When gaseous VBr (name: vanadium monobromide) is calculated with ωB97M-V without VV10//ωB97X-D3(BJ), the dipole moment is 4.88 D.
We ran ωB97M-V without VV10//ωB97X-D3(BJ) on gaseous CF3CH2CF3 (name: 1,1,1,3,3,3-hexafluoropropane) and found that its dipole moment is 1.95 D and its mean static electronic polarizability is 6.52 Å³.
When gaseous Zn(tBu)2 (name: bis(tert-butyl)zinc) is calculated with ωB97M-V without VV10//ωB97X-D3(BJ), the dipole moment is 0.00 D.
We ran PBE0-D3(BJ) on gaseous AlH2 and found that its dipole moment is 0.42 D, its HOMO energy is -5.61 eV, its calculated HOMO-LUMO gap is 3.40 eV, its zero-point energy is 26.5 kJ/mol, its standard entropy at 298 K is 214 J/(mol K) and its harmonic wavenumber of the strongest infrared band is 1857 cm-1.
When gaseous Pb(NMe2)2 is calculated with PBE0-D3(BJ), the dipole moment is 0.83 D, the HOMO energy is -5.44 eV, the calculated HOMO-LUMO gap is 3.89 eV, the zero-point energy is 425.0 kJ/mol, the standard entropy at 298 K is 434 J/(mol K) and the harmonic wavenumber of the strongest infrared band is 2951 cm-1.
When gaseous MnCp2 is calculated with ωB97X-D3(BJ) (remark: a ground state's spin is unsure), the dipole moment is 0.06 D.
We ran scalar-relativistic r²SCAN on an isolated neutral Al–Mn atom pair (lowest-energy state found, μ > 0 for Mn(δ+) polarity) and found that its dipole moment (0.15 Å apart) is -1.09 D, its dipole moment (0.2 Å apart) is -0.78 D, its dipole moment (0.25 Å apart) is -0.99 D, its dipole moment (0.3 Å apart) is 5.49 D, its dipole moment (0.35 Å apart) is 5.56 D and its dipole moment (0.4 Å apart) is 4.98 D.
When gaseous MeNHNH2 (name: methylhydrazine) is calculated with ωB97M-V without VV10//ωB97X-D3(BJ), the dipole moment is 1.74 D and the mean static electronic polarizability is 5.26 Å³.